Computed values

* gas-phase reaction Mg(EtCp)2 + NH3 → Mg(EtCp)(NH2) + EtCpH: r²SCAN-D4//PBE0-D3(BJ) (remark: not checked against measurements) reaction enthalpy change, ΔH_rxn (298 K) 99.4 kJ/mol
* homogeneous gas-phase silylation step NbBr5 + Si2H6 → Nb(SiH3)Br4 + SiH3Br: ωB97M-V//ωB97X-D3(BJ) (remark: not checked against measurements) enthalpy change from reactants to products at 298 K -11.3 kJ/mol, reaction free energy ΔG at 100 °C and 1 bar -14.6 kJ/mol, reaction free energy ΔG at 200 °C and 1 bar -15.1 kJ/mol, reaction free energy ΔG at 300 °C and 1 bar -15.6 kJ/mol, reaction free energy ΔG at 400 °C and 1 bar -16.1 kJ/mol
* gas-phase reaction Co(EtCp)2 → Co + [CH3][CH2][C]1[CH][CH][CH]([CH]2[CH][CH][CH][C]2[CH2][CH3])[CH]1: r²SCAN+rVV10//PBE0-D3(BJ) (remark: not checked against measurements; a ground state's spin is unsure) molar enthalpy of reaction at 298 K 492.1 kJ/mol
* gas-phase silylation Cu(dmap)2 + SiH4 → Cu(SiH3)(dmap) + Hdmap, Hdmap: 1-dimethylamino-2-propanol, dmap: 1-dimethylamino-2-propoxide: PBE0-D3(BJ)//ωB97X-D3(BJ) (remark: not checked against measurements) enthalpy change from reactants to products at 298 K 97.7 kJ/mol
* gas-phase reaction SiCl3N(CH3)2 → SiCl3N(CH2)(CH3) + H: PBE0-D3(BJ) (remark: not checked against measurements) molar enthalpy of reaction at 298 K 377.4 kJ/mol, ΔS_reaction (T = 298 K, P = 1 bar) 133 J/(mol K)
* gas-phase reaction Hacac → CH3C(O)CHC(CH2)OH + H, Hacac: acetylacetone (enol): RPBE//PBE0-D3(BJ) (remark: not checked against measurements) molar enthalpy of reaction at 298 K 353.0 kJ/mol
* gas-phase reaction Al(C2H5)2Cp → Al(C2H5)Cp + C2H5: r²SCAN-D4//PBE0-D3(BJ) (remark: not checked against measurements) molar enthalpy of reaction at 298 K 270.3 kJ/mol
* gas-phase reaction SiH3CH2CHCH2 → CH2CCH2 + SiH4: rev-vdW-DF2//PBE0-D3(BJ) (remark: not checked against measurements) molar enthalpy of reaction at 298 K 142.0 kJ/mol
* gas-phase reaction Ru(CO)5 → Ru(CO)4 + CO: r²SCAN+rVV10//PBE0-D3(BJ) (remark: the same calculation in ωB97M-V missed its lab check) molar enthalpy of reaction at 298 K 147.4 kJ/mol
* gas-phase reaction GaH2(vinyl) → GaH + C2H4: r²SCAN-D4//PBE0-D3(BJ) (remark: not checked against measurements) reaction enthalpy change, ΔH_rxn (298 K) 75.2 kJ/mol
* gas-phase reaction V(iBu)4 → VH(iBu)3 + Me2C=CH2: ωB97M(2)//PBE0-D3(BJ) (remark: not checked against measurements) reaction enthalpy change, ΔH_rxn (298 K) 103.7 kJ/mol
* gas-phase reaction CH3CH(CH3)CH(CH3)CH3 → CH3C(CH3)C(CH3)CH3 + H2: r²SCAN-D4//PBE0-D3(BJ) (remark: not checked against measurements) molar enthalpy of reaction at 298 K 110.2 kJ/mol
* gas-phase reaction ZrMe4 + HF → ZrMe3F + CH4: CCSD(T)//PBE0-D3(BJ) (remark: not checked against measurements) reaction enthalpy change, ΔH_rxn (298 K) -233.5 kJ/mol
* gas-phase reaction Ti(OMe)4 + H2 → TiH(OMe)3 + MeOH: CCSD(T)//PBE0-D3(BJ) (remark: not checked against measurements) reaction enthalpy change, ΔH_rxn (298 K) 137.7 kJ/mol
* gas-phase reaction Cu(dmap)2 → CuH(dmap) + CH3N(CH3)CH2C(CH3)O, dmap: 1-dimethylamino-2-propoxide: RPBE//PBE0-D3(BJ) (remark: not checked against measurements) molar enthalpy of reaction at 298 K 109.0 kJ/mol
* the gas-phase abstraction Pt(MeCp)(CH3)3 + OH → Pt(MeCp)(CH2)(CH3)2 + H2O: PBE0-D3(BJ)//ωB97X-D3(BJ) (remark: the same calculation in ωB97M-V missed its lab check on transition metals' reaction enthalpies) enthalpy change from reactants to products at 298 K -76.0 kJ/mol
* gas-phase reaction Al(N(CH3)2)2(iPr-amd) → Al(N(CH3)2)(iPr-amd) + N(CH3)2, iPr-amd: N,N'-diisopropylacetamidinate: ωB97M(2)//PBE0-D3(BJ) (remark: not checked against measurements) molar enthalpy of reaction at 298 K 399.5 kJ/mol
* gas-phase reaction AlH2(CH3CH(CH3)O) → AlH(CH3CH(CH3)O) + H: CCSD(T)//PBE0-D3(BJ) (remark: not checked against measurements) molar enthalpy of reaction at 298 K 355.5 kJ/mol
* gas-phase reaction Al(N(CH3)2)2(dmap) → Al(CH3N(CH2)CH2CH(CH3)O)(N(CH3)2) + HN(CH3)2, dmap: 1-dimethylamino-2-propoxide: r²SCAN-D4//PBE0-D3(BJ) (remark: not checked against measurements) molar enthalpy of reaction at 298 K 190.7 kJ/mol
* homogeneous gas-phase silylation step RuCl2(CO)3 + Si2H6 → Ru(SiH3)Cl(CO)3 + SiH3Cl: CCSD(T)//ωB97X-D3(BJ) (remark: not checked against measurements) enthalpy change from reactants to products at 298 K -132.4 kJ/mol
* the gas-phase oxidative addition Pt(PF3)3 + Si2H6 → Pt(SiH3)2(PF3)3: r²SCAN-D4//ωB97X-D3(BJ) (remark: the same calculation in ωB97M-V missed its lab check on transition metals' reaction enthalpies; the path may end in a higher isomer of the product) enthalpy change from reactants to products at 298 K -95.5 kJ/mol
* gas-phase reaction BH2(SMe) → BH + MeSH: ωB97M-V//PBE0-D3(BJ) (remark: not checked against measurements) reaction enthalpy change, ΔH_rxn (298 K) 451.1 kJ/mol, G(products) − G(reactants) at 298 K and 1 bar 409 kJ/mol, G(products) − G(reactants) at 500 K and 1 bar 380 kJ/mol, G(products) − G(reactants) at 700 K and 1 bar 350 kJ/mol
* gas-phase addition MoO2(acac)2 + HCl → MoO(acac)2(OH)Cl, acac: acetylacetonate: ωB97M-V//ωB97X-D3(BJ) (remark: not checked against measurements) enthalpy change from reactants to products at 298 K 13.6 kJ/mol, reaction free energy ΔG at 100 °C and 1 bar 67.4 kJ/mol, reaction free energy ΔG at 200 °C and 1 bar 82.0 kJ/mol, reaction free energy ΔG at 300 °C and 1 bar 96.7 kJ/mol, reaction free energy ΔG at 400 °C and 1 bar 111.2 kJ/mol
* the gas-phase reaction Rh(Me-amd)(cod) + NH3 → Rh(NH2)(cod) + HMe-amd, Me-amd: N,N'-dimethylacetamidinato, cod: 1,5-cyclooctadiene: ωB97M-V//PBE0-D3(BJ) (remark: not checked against measurements) reaction enthalpy change, ΔH_rxn (298 K) 138.3 kJ/mol, G(products) − G(reactants) at 298 K and 1 bar 125 kJ/mol, G(products) − G(reactants) at 500 K and 1 bar 114 kJ/mol, G(products) − G(reactants) at 700 K and 1 bar 102 kJ/mol
* gas-phase oxidative addition Ru(chd)(CO)2 + Si2H6 → Ru(SiH3)2(chd)(CO)2, chd: 1,3-cyclohexadiene: r²SCAN-D4//ωB97X-D3(BJ) (remark: the same calculation in ωB97M-V missed its lab check on transition metals' reaction enthalpies; the path may end in a higher isomer of the product) enthalpy change from reactants to products at 298 K -141.3 kJ/mol
* gas-phase reaction SiBrI3 → SiBrI2 + I: CCSD(T)//PBE0-D3(BJ) molar enthalpy of reaction at 298 K 275.5 kJ/mol
* gas-phase reaction Mo(MeCp)(CO)(NO) + Si(OH)(NH2)3 → MoH(OSi(NH2)3)(MeCp)(CO)(NO), second reactant: a molecular model of a silanol on nitride; surface modeled: silicon nitride: r²SCAN-D4//ωB97X-D3(BJ) (remark: not checked against measurements) enthalpy change from reactants to products at 298 K -120.2 kJ/mol
* gas-phase reaction Hhfac → CF3C(OH)CHCO + CF3, Hhfac: hexafluoroacetylacetone (enol), hfac: hexafluoroacetylacetonate: ωB97M(2)//PBE0-D3(BJ) (remark: not checked against measurements) molar enthalpy of reaction at 298 K 381.0 kJ/mol
* the gas-phase protolysis ZrF4 + HCl → ZrClF3 + HF: r²SCAN-D4//ωB97X-D3(BJ) (remark: the same calculation in ωB97M-V missed its lab check on transition metals' reaction enthalpies) enthalpy change from reactants to products at 298 K 25.0 kJ/mol
* the gas-phase silylation MoCl4 + SiHCl3 → Mo(SiCl3)Cl3 + HCl: ωB97M-V//ωB97X-D3(BJ) (remark: not checked against measurements) enthalpy change from reactants to products at 298 K 67.1 kJ/mol, reaction free energy ΔG at 100 °C and 1 bar 74.3 kJ/mol, reaction free energy ΔG at 200 °C and 1 bar 77.2 kJ/mol, reaction free energy ΔG at 300 °C and 1 bar 80.0 kJ/mol, reaction free energy ΔG at 400 °C and 1 bar 83.0 kJ/mol
* gas-phase reaction B(vinyl)3 → BH(vinyl)2 + C2H2: ωB97M(2)//PBE0-D3(BJ) (remark: not checked against measurements) reaction enthalpy change, ΔH_rxn (298 K) 185.0 kJ/mol
* gas-phase reaction SbH3 → SbH + H2: CCSD(T)//PBE0-D3(BJ) (remark: not checked against measurements) reaction enthalpy change, ΔH_rxn (298 K) 99.1 kJ/mol